First-principles data

Within r2SCAN meta-GGA, Zr2PdAu3Al2 (P3m1) is found to have an unscreened Drude ħω_p of 3.18 eV, a lowest unscreened intraband plasma energy over electric-field directions of 2.07 eV, an energy of the lowest plasmon mode of 13.41 eV, a total solar absorptance of an opaque surface of 50 %, a light transmittance τv of a 10 nm layer of 22 % and a spectral extent of optical hyperbolicity of 0.00 eV.